DFT results

DFT-HSE06 gives LiPdCu6 in P4/mmm (1 + 1 superlattice) a density of states within about 0.4 eV of the Fermi energy of 0.203 states/eV per atom. rev-vdW-DF2 gives ordered GaTe0.25Se0.25S0.5 in P3m1 (3/3 SL) a ΔEf of -0.54 eV/atom. DFT-PBEsol gives CaNaCl3 in R3c a mean atomic volume of 25.9 A^3/atom. HISS+SOC gives orthorhombic PdGe a calculated electronic band gap of 0.00 eV. optB86b-vdW gives CoFeMn4Ge2 in P-4m2 (2/2 SL) (remark: doubtful) a density of states within about 0.4 eV of the Fermi energy of 0.718 states/eV per atom and a maximum local spin moment of 2.616 Bohr magnetons. r²SCAN+SOC predicts that ordered Nb3Te0.5S0.5 in Pm-3 (1/1 SL) has a density of states within about 0.4 eV of the Fermi energy of 0.529 states/eV per atom. OFR2 gives Zn2Si in Fm-3m a mean atomic volume of 16.4 A^3/atom. DFT-r2SCAN gives Ir4CoFeMo2 in Pmmm (2/2 SL) a mass density of 16.56 g/cm³, a mean nearest-neighbour distance of 2.654 Å, a lattice parameter a of 3.751 Å, a lattice constant b of 3.790 Å, a unit-cell edge length c of 15.18 Å and a mean interatomic distance between iron and its 12 nearest neighbouring atoms of 2.667 Å. DFT-r2SCAN gives Ti2Co2Ni2GaAl in P-4m2 a density of states within about 0.4 eV of the Fermi energy of 0.851 states/eV per atom. DFT-HSE06 gives AuFeY2 in P4/mmm a density of states within about 0.4 eV of the Fermi energy of 0.464 states/eV per atom and a spin polarization near the Fermi level of 13.76 %. DFT-r2SCAN gives LaYN2 in P4/nmm (2 + 2 superlattice) a mean atomic volume of 16.8 A^3/atom. DFT-HSE06 gives NbZrC in P3m1 (1/1 SL) a density of states within about 0.4 eV of the Fermi energy of 0.639 states/eV per atom. MS2 predicts that Ag2Ca in P6/mmm has a reflectance (589 nm) of 70.31 %, a n at 589 nm of 1.713, an extinction coefficient at 589 nm of 3.965, a n at 193 nm of 0.941 and an extinction coefficient at 193 nm of 1.333. DFT-PBEsol gives Zn3Cd3SeSTe4 in P1 (2/2 SL) (remark: doubtful: the gap is so narrow that the bands may be inverted) a CBM effective mass of 0.06 m0. DFT-r2SCAN gives GaZnPd4Zr2 in P-3m1 (1/1 SL) a ΔEf of -0.74 eV/atom. DFT (LDA) predicts that InSn in P4/nmm (2 + 2 superlattice) has a calculated electronic band gap of 0.00 eV. Experiment gives InSn (phase not stated) a band gap of 0 eV (a metal, no gap).